Calculated properties

HISS gives TaMoN2 in Pmm2, no. 25 (ordering with Pmm2 symmetry, 50% of pairs unlike) (remark: doubtful: it includes the strain energy of another functional's geometry) a ΔE relative to the Pmm2 ordered structure (17% unlike pairs) of -26.39 meV per atom.